[r2SCAN] SrZrSi2O7 (C2): static εr = 11.5
[r²SCAN+D3(BJ)] sodium magnesium chloride (Na2MgCl4) (Cmmm): static εr = 4.7
[PBEsol] lithium mercury bromide (Li2HgBr4) (I-42m): static εr = 6.6
[PBEsol] calcium tin selenide (Ca2SnSe3) (Immm) (remark: doubtful): static εr = 38.9
[PBEsol] cesium yttrium mercury fluoride (CsYHgF6) (P312), +2% uniaxial strain along [0001]: static εr = 7.4
[PBEsol] potassium platinum sulfide (K2PtS2) (Cmc2_1): static εr = 9.1
[PBEsol] lithium hydrogen selenide (Cc): static εr = 5.5
[r2SCAN] La4SeS3Cl4 (Pm): static εr = 20.3
[PBEsol] O8 Si1 Sn2 Zr1 (Cmm2): static εr = 16.1
[PBEsol] lead zinc mercury sulfide (PbZn2HgS4) (I-42m): static εr = 13.1
[PBEsol] Ba4 Cl4 I1 Sb1 (Cm), +1% uniaxial strain along [010]: static εr = 9.9
[GAM] zirconium germanate (Cmmm), +3% biaxial strain in the (001) plane, other dimensions held (remark: doubtful): static εr = 66.7
[r2SCAN] potassium thorium copper sulfide (K2ThCu2S4) (C2/m), +1.5% biaxial strain in the (100) plane, other dimensions held: static εr = 11.5
[PBEsol] rubidium indium gallium sulfide (Rb2InGaS4) (P2/m): static εr = 16.4
[r2SCAN] barium zirconium lead oxide (Ba2ZrPbO6) (Fm-3m): static εr = 37.1
[PBEsol] Se1 Sr2 Te1 (R-3m): static εr = 11.7